Calculated properties

Within transition-state theory on optB88-vdW//r2SCAN+rVV10 (no better than guessing on published processes), the initial uptake of trimethylaluminium after the inhibitor acetic acid (100 Pa; a full layer wherever it stays) on clean Ru(0001) vs. amorphous Al2O3 with 7.2 OH/nm² (precursor at 10 Pa) (remark: r2SCAN+rVV10 missed its lab check on sticking probabilities; first steps on ideal surfaces, not a film's selectivity; one patch of a glass that a learned potential made; the slab has a lower form; this approach missed its lab check on selectivity; uptake on Al2O3 is rough; uptake on Ru(0001) may be too low) is found to have a log10 of the ratio of the uptake rate on Ru(0001) to that on Al2O3 at 250 °C of -8.9 and a log10 of the ratio of the uptake rate on Ru(0001) to that on Al2O3 at 350 °C of -7.4.